| compound | space group | system | functional | remark | result |
|---|---|---|---|---|---|
| PbSi₆C₃Ge₄ | #8 | - | GGA-PBEsol | - | average DOS within approximately ±0.4 eV of the Fermi level 0.188 states/eV per atom |
| RuGe₄ | #152 | - | GGA-PBEsol | - | average DOS within approximately ±0.4 eV of the Fermi level 0.422 states/eV per atom; arithmetic mean of the Voigt and Reuss shear moduli 40.53 GPa; isotropic Young's modulus in the Voigt–Reuss–Hill (VRH) scheme 108.6 GPa; elastic modulus C11 146.9 GPa; elastic modulus C12 92.69 GPa; elastic modulus C13 84.63 GPa |
| Ag₂SnS₂Te | #36 | +1% uniaxial strain along [100] | MACE-MPA-0 (machine-learned potential) | - | volume per atom 28 Å³ per atom |
| MgSc₃Au₂ | #123 | - | PET-OMat-S (machine-learned potential) | - | arithmetic mean of the Voigt and Reuss shear moduli 26.33 GPa; isotropic Young's modulus in the Voigt–Reuss–Hill (VRH) scheme 70.04 GPa; elastic modulus C11 98.80 GPa; elastic modulus C12 69.95 GPa; elastic modulus C13 60.41 GPa; elastic modulus C33 67.23 GPa |
| Ba₂FeTaO₆ | #123 | +0.8% biaxial strain in the (001) plane | HSE12s | not the ground state | total magnetic moment per atom 0.5 Bohr magnetons per atom |
| Mg₄RhNi₂Ag | #166 | - | SCAN | doubtful: it includes the strain energy of another functional's geometry | E_f -0.3 eV atom⁻¹ |
| Li₂CdTl | #216 | - | PET-OMAD-S (machine-learned potential) | without LO-TO splitting | top zone-centre optical mode 297 1/cm |
| ordered Cs₀.₅K₀.₅SnAs | #156 | - | PET-OMat-S+D3(BJ) (machine-learned potential) | without LO-TO splitting | top zone-centre optical mode 216 1/cm |
| Sc₃AsSeS | #44 | -0.5% biaxial strain in the (001) plane | SevenNet-0 (machine-learned potential) | - | strain-induced change in total energy 0.371 meV atom⁻¹; average of the two in-plane principal stresses (tension taken as positive) -0.609 GPa |
| RuAlC | P21/m | - | RPA@r2SCAN | - | E_f 0.4 eV atom⁻¹ |
| LaYFe₂CSi₂ | #8 | +2.4% uniaxial strain along [010] | WC | - | calculated energy gap 0.0 eV |
| thortveitite-type Mn₂V₂O₇ | - | -1.6% biaxial strain in the (001) plane | HSE | - | distance from manganese to the furthest atom in its first coordination sphere 2.285 Å; strain along the (001) plane normal 1.592 % |
| Mg₃Zn₃S₂Se₄ | #156 | at 2 GPa | HSE | - | calculated energy gap 3.0 eV |
| Fe₃Co₂Ni₇ | #5 | - | GGA-PBEsol | - | minimum first-shell distance around Ni 2.452 Å; distance from nickel to the furthest atom in its first coordination sphere 2.479 Å |
| YLuSi2O7 | C2 | - | MACE-MPA-0 (machine-learned potential) | - | E_f -3.4 eV atom⁻¹ |
| Nb₁₀Cr | #12 | - | HSE | - | calculated energy gap 0.0 eV |